- K2PtC2, thin (11-20)-oriented layer, ca. 10 Å thick, in the ordered crystal's own setting, outermost K sites occupied by Cs: TPSS electron affinity 0.87 eV
- ordered In0.5Ga0.5Se0.5Te0.5 (Cm, no. 8), 2D sheet, 2-layer slab: DFT-LDA (remark: doubtful) electron affinity 4.63 eV
- ordered In0.5Ga0.5S (R3m, no. 160), 2D sheet, 4-layer slab: HSE06@PBE (remark: doubtful) electron affinity 4.98 eV
- BaAg2S2 (P-3m1), (11-20) surface, 8.8 Å film: HSE06@PBE electron affinity 2.78 eV
- Hf2TiS6 (C2/m, no. 12), 2D sheet, 1 monolayer: hybrid DFT (HSE06) electron affinity 5.27 eV
- vacancy-ordered double perovskite cesium tellurium chloride, (111) facet, 12.5 Å thick: DFT (PBEsol) electron affinity 3.37 eV
- GaAlN2 (Pmn21), (100) surface, 9.5 Å film: DFT (PBE) electron affinity 3.53 eV
- In2GaAs2Sb (Imm2, no. 44), (010) facet, 13.1 Å thick: hybrid DFT (HSE06) electron affinity 3.87 eV
- ordered Ge0.5Si0.5O2 (I41md, no. 109), (110) facet, 4.3 Å thick: DFT (r2SCAN) electron affinity 5.41 eV
- In3P2Sb (I-4m2), (100) surface, 10.8 Å film: DFT (PBE) electron affinity 3.91 eV
- ordered Mg0.75Zn0.25O (I4/mmm, no. 139), (100) facet, 10.7 Å thick: revPBE electron affinity 2.24 eV
- sodium lanthanum oxide (I41/amd, no. 141), (001) facet, 14.2 Å thick: DFT (PBEsol) electron affinity 1.10 eV
- silica, thin (0001)-oriented layer, thickness ≈ 13 Å, S substituted for the outermost O: DFT (PBEsol) electron affinity 4.21 eV
- rock-salt potassium fluoride, (001) facet, 10.8 Å thick: DFT (PBEsol) electron affinity 0.76 eV
- silver tetrachloroaluminate (C2/m, no. 12), 2D sheet, 4-layer slab: PBE+D3(BJ) electron affinity 3.54 eV
- InGaAlN3 (Cm), (010) surface, 9.7 Å film: PBE+D3(BJ) electron affinity 4.22 eV